TaIr2Cu in No. 139, Pd_Ir center, 1 out of 16 by r²SCAN+D3(BJ)-ATM -> substitution energy 0.04 eV
Sc2Ga3AlN6 in No. 12 by DFT-PBEsol -> computed largest Eg near the Fermi energy 1.652 eV, computed energy gap between occupied and unoccupied states 1.652 eV
SrCdSbBr in No. 166, As_Sb center, 1 out of 8 by rev-vdW-DF2 -> substitution energy -0.19 eV
CuP2 in P21/c, neutral Cu-on-P antisite (5-fold site), 24-atom cell, Cu-rich by DFT (LDA) -> formation energy E_f 1.92 eV
KCu4S3 in P4/mmm, Y substituting for K, 1 in 4 by DFT-r2SCAN -> N(E) within ~0.4 eV of EF 0.340 states/eV per atom
Ni8N in Fm-3m, (111) surface, 4.1 Å film by DFT-HSE06 (remark: doubtful: it includes the strain energy of another functional's geometry) -> surface energy 1.31 J/m^2
alpha-GeSe, Si_Ge center, 1 out of 16 by rVV10 -> substitution energy 0.56 eV
KNa4I5 (100) surface in No. 71, 9.2 Å slab by r²SCAN+D3(BJ)-ATM -> computed minimum direct band gap 3.975 eV